Calculated properties

crystal; space group; theory; remark; net moment [μB per atom]
BaAcS2; R-3m; r2SCAN; -; 0.00
InTh2N3; P3m1; r2SCAN; -; 0.00
Zr4WMoC2N2; Pmma; r2SCAN; -; 0.00
Mg10V2O13; P-1; r2SCAN; -; 0.00
CuZnAlS3; C2221; r2SCAN; -; 0.00
C3 Cu1 N4 Ti8; P4_332, cubic; r2SCAN; -; 0.00
Hf11 Li1 Rb3 Te24; P-1, triclinic; r²SCAN+rVV10; -; 0.00
Ag9 F2 Pt6; P-31m, trigonal; r2SCAN; -; 0.00
In3 Tm5; P6_3/mcm, hexagonal; r2SCAN; 4f moments left out; 0.00
SnWO4; P21/c; HSE06; -; 0.00
Ca1 Ni3 O6; P6_322, hexagonal; r²SCAN+U; -; 0.00
β-potassium ditelluride; P6_3/mmc, hexagonal; r²SCAN+rVV10; -; 0.00
Sr2CuAsTe; P63/mmc; r2SCAN; -; 0.00
Rh1 Se8 Ti4; P-3m1, trigonal; r2SCAN; the magnetic order is undecided; 0.00
C1 Sc2 Se1; P6_3/mmc, hexagonal; r2SCAN; -; 0.00
TiCu4Po4; P-43m; r2SCAN; -; 0.00
Os1 Te3 Zr5; Pnma, orthorhombic; r2SCAN; the magnetic order is undecided; 0.04
B4 Hf1 O8; Pnma, orthorhombic; HSE06; -; 0.00
Sc7IrMo8O32; P1; r²SCAN+U; the magnetic order is undecided; 0.12
As4 Rb1 Rh1 Ru3 Sr1; Pmm2, orthorhombic; r2SCAN; -; 0.00
Ba2 Mn1 Pt2; P-3m1, trigonal; r²SCAN+rVV10; -; 0.00
Cu3 Ni5 W1; Amm2, orthorhombic; r2SCAN; the magnetic order is undecided; 0.06
Al1 Be1 P1 Te1; R3m, rhombohedral; HSE06+D3; -; 0.00
Ga5 Sr1 Y4; Cmcm, orthorhombic; r²SCAN+rVV10; the magnetic order is undecided; 0.07